Computed values

[r2SCAN+rVV10] LuNiSb(110) [F-43m] deposited on CuGaSe2(110) [I-42d]: interface separation energy = 1.37 J/m^2, minimum atom–atom distance between film and substrate = 2.26 Å, interface dipole potential = -1.06 eV
[r2SCAN+rVV10] SrPd2(100) [Fd-3m] deposited on Bi2TeO6(010) [Cmce] (remark: this method failed a lab check: work of separation): interface separation energy = 1.91 J/m^2
[r2SCAN+rVV10] Be(0001) [P6_3/mmc] deposited on InGaP2(100) [P-4m2] [zincblende (110)]: minimum atom–atom distance between film and substrate = 2.24 Å, interface dipole potential = 1.03 eV
[r2SCAN+rVV10] P-6m2 TaN(10-10) on Pm-3m Ca3PN(100) (remark: this method failed a lab check: work of separation): interface separation energy = 1.65 J/m^2
[r2SCAN+rVV10] Pb(111) [Fm-3m] deposited on Tc(0001) [P6_3/mmc]: interface separation energy = 2.30 J/m^2, minimum atom–atom distance between film and substrate = 2.77 Å, Φ(film) − Φ(substrate) = -1.01 eV
[r2SCAN+rVV10] Ta2C(0001) [P-3m1] deposited on B6As(01-12) [R-3m] (remark: this method failed a lab check: work of separation): interface separation energy = 4.59 J/m^2
[r2SCAN+rVV10 with HSE06 band edges] Fm-3m ZrN(100) on Pm-3m LaAlO3(110) (remark: this method failed a lab check: a barrier's change between two metals on one substrate): Φ_Bn = 0.230 eV, Φ_Bp = 4.64 eV
[HSE06 with spin–orbit coupling] In0.6875Ga0.3125As/In0.4375Al0.5Ga0.0625As0.375P0.625 on InP(001): conduction band offset ΔE_c (positive if lower in the first layer) = 0.850 eV, valence band offset ΔE_v (positive if lower in the second layer) = 0.456 eV, theoretical energy gap of the first layer = 0.477 eV, theoretical energy gap of the second layer = 1.78 eV
[r2SCAN+rVV10] LiZn(100) [Fd-3m] deposited on Pd4Se(110) [P-42_1c], fit 3: interface separation energy = 3.12 J/m^2, minimum atom–atom distance between film and substrate = 2.40 Å, Φ(film) − Φ(substrate) = -1.56 eV
[r2SCAN with HSE06 band edges] Sn on an AlGaAs2(001) substrate (remark: this method failed a lab check: a barrier's change between two contacts on one III–V crystal; this method failed a lab check: a barrier's change between two nitrides or other such compounds on Si or Ge): Φ_Bn = 0.831 eV, Φ_Bp = 0.908 eV
[DFT (r2SCAN)] rhombohedral Ti2CN (R-3m): atomic volume = 10 Å³/atom
[DFT (r2SCAN)] cubic Ni7Ir (Fm-3m), (100) surface: surface energy σ = 2.5 J/m^2